Calculated properties

* 4H-silicon carbide, complex formed by H in an interstitial position and a B dopant on a C site, 4H polytype, charge -1, spin 1/2, on the quasi-cubic site of C, about Cs symmetry, nucleus: B with 1 H at 1.31 Å and 4 Si at 1.93 to 1.99 Å, part of the defect, 1.31 Å from the atom with the most spin: PBEsol on HSE06 geometries (remark: this charge is never the stable one) ¹¹B quadrupolar coupling constant C<sub>Q</sub> 1.12 MHz, atomic spin population (Voronoi partitioning) 0.066 electrons
* c-boron nitride, N self-interstitial, charge +1, spin 1, about D2d symmetry, nucleus: B with 4 N at 1.56 to 1.59 Å, 3.85 Å from the atom with the most spin, mean of 4 alike: hybrid DFT (HSE06) ¹¹B quadrupolar coupling constant C<sub>Q</sub> 0.36 MHz, η 0.25, atomic spin population (Voronoi partitioning) 0.000 electrons
* zinc-blende Si<sub>0.5</sub>Ge<sub>0.5</sub>, B in an interstitial position, an ordered alloy, charge 0, spin 1/2, about Cs symmetry, nucleus: B with 2 Si at 1.95 to 1.96 Å and 1 Ge at 1.98 Å, part of the defect, 1.98 Å from the atom with the most spin: hybrid DFT (HSE06) (remark: this charge is never the stable one) ¹¹B quadrupolar coupling constant C<sub>Q</sub> 4.75 MHz, η 0.08, atomic spin population (Voronoi partitioning) 0.015 electrons, N<sub>p</sub>↑ − N<sub>p</sub>↓ in the atom's PAW sphere 0.005 electrons
* wurtzite gallium nitride (space group P6<sub>3</sub>mc, #186), complex formed by a N self-interstitial and a B dopant on a Ga site, charge 0, spin 1/2, about Cs symmetry, nucleus: B with 4 N at 1.50 to 1.65 Å, part of the defect, 1.5 Å from the atom with the most spin: hybrid DFT (HSE06) ¹¹B quadrupolar coupling constant C<sub>Q</sub> -0.53 MHz, η 0.13, atomic spin population (Voronoi partitioning) 0.000 electrons, PAW-sphere s spin population of the atom -0.004 electrons, N<sub>p</sub>↑ − N<sub>p</sub>↓ in the atom's PAW sphere -0.013 electrons
* diamond cubic Si (space group Fd-3m), B on Si's site next to In on Si's site, charge -1, spin 1/2, about C3v symmetry, nucleus: B with 3 Si at 2.04 Å and 1 In at 2.46 Å, part of the defect and with the most spin: hybrid DFT (HSE06) ¹¹B quadrupolar coupling constant C<sub>Q</sub> 1.60 MHz, η 0.00, atomic spin population (Voronoi partitioning) 0.311 electrons, PAW-sphere s spin population of the atom 0.011 electrons, N<sub>p</sub>↑ − N<sub>p</sub>↓ in the atom's PAW sphere 0.142 electrons
* monoclinic hafnium oxide, B dopant on a Hf site, charge +1, spin 1, about C1 symmetry, nucleus: B with 3 O at 1.36 to 1.40 Å and 1 Hf at 2.55 Å, part of the defect, 3.08 Å from the atom with the most spin: hybrid DFT (HSE06) (remark: a lower, rearranged state exists) ¹¹B quadrupolar coupling constant C<sub>Q</sub> 3.45 MHz, η 0.17, atomic spin population (Voronoi partitioning) -0.001 electrons, N<sub>p</sub>↑ − N<sub>p</sub>↓ in the atom's PAW sphere -0.001 electrons
* quartz (silica) (space group P3<sub>2</sub>21, #154), B in an interstitial position, charge +2, spin 1/2, about C1 symmetry, nucleus: B with 3 O at 1.48 to 1.54 Å and 1 Si at 2.33 Å, part of the defect and with the most spin: hybrid DFT (HSE06) (remark: this charge is never the stable one) ¹¹B quadrupolar coupling constant C<sub>Q</sub> -1.91 MHz, η 0.43, atomic spin population (Voronoi partitioning) 0.729 electrons, PAW-sphere s spin population of the atom 0.131 electrons, N<sub>p</sub>↑ − N<sub>p</sub>↓ in the atom's PAW sphere 0.305 electrons